Computed values

When BaWTeO₅F₂ [P2₁/c] is calculated with DFT (r2SCAN), the formation energy is -2.52 eV/atom.

When Ba15SrCu32O32 [I-4m2] is calculated with hybrid DFT (HSE06), the formation energy is -1.43 eV/atom.

When NaLa₂CuW₄O₁₆ [P1] is calculated with hybrid DFT (HSE06), the formation energy is -2.43 eV/atom.

When MnHfBr₆ [R3] is calculated with r²SCAN+rVV10, the formation energy is -1.45 eV/atom.

When K₂P₂S₆ [Immm] is calculated with r²SCAN+rVV10, the formation energy is -0.80 eV/atom.

We ran DFT (r2SCAN) on Hf₂Co₂Zn [Immm] and found that its formation energy is -0.29 eV/atom.

When WN [Fm3̄m] (spin-paired calculation) is calculated with DFT (r2SCAN), the formation energy is 0.30 eV/atom. Experiment gives WN (phase not stated) a formation enthalpy of -24 kJ/mol.

When TlAgZn2S4 [I-42m] is calculated with DFT (r2SCAN), the formation energy is -0.58 eV/atom.

We ran DFT (r2SCAN) on TiRuGa [I4mm] (spin-paired calculation) and found that its formation energy is -0.57 eV/atom.

We ran r²SCAN+rVV10 on Rb2AgVS4 [Fddd] and found that its formation energy is -1.12 eV/atom.

We ran r²SCAN+rVV10 on GaSn6Te8 [R-3] and found that its formation energy is -0.16 eV/atom.

When Ba₅Sb₂O₂ [P4/mmm] is calculated with hybrid DFT (HSE06), the formation energy is -1.84 eV/atom.

We ran DFT (r2SCAN) on Sr₇CuRu₈F₄₈ [P1] and found that its formation energy is -2.74 eV/atom.

We ran r²SCAN+rVV10 on BaMg(SeO₃)₂ [P2₁/c] and found that its formation energy is -1.95 eV/atom.

We ran r²SCAN+rVV10 on Bi₂O₂(SO₃) [P1] and found that its formation energy is -1.38 eV/atom.

We ran r²SCAN+rVV10 on Cu2HgSnTe3S [Cm] and found that its formation energy is -0.20 eV/atom.

When h-BN [P6₃/mmc] is calculated with r²SCAN+rVV10, the formation energy is -1.41 eV/atom. Measurements on it find a formation enthalpy of -254.4 kJ/mol (hexagonal, 298 K).

We ran DFT (r2SCAN) on Ta6CN2 [P-31m] and found that its formation energy is -0.91 eV/atom.

We ran DFT (r2SCAN) on BiZn₂₄V₁₅O₆₄ [Cm] and found that its formation energy is -2.08 eV/atom.

When BiSc₆Se₅ [C2/m] is calculated with r²SCAN+rVV10, the formation energy is -1.65 eV/atom.

We ran r²SCAN+rVV10 on Sc2TaN3 [Pnma] and found that its formation energy is -1.97 eV/atom.

When EuGeBr [P-3m1] is calculated with r²SCAN+rVV10, the formation energy is -1.43 eV/atom.

We ran DFT (r2SCAN) on CaTm₂O₄ [Cmcm] and found that its formation energy is -3.72 eV/atom.

We ran DFT (r2SCAN) on β-WB [Cmcm] and found that its formation energy is -0.36 eV/atom. In the lab, WB (tetragonal, I41/amd) shows a formation enthalpy of -71.1 kJ/mol, or -0.368 eV/atom (298 K).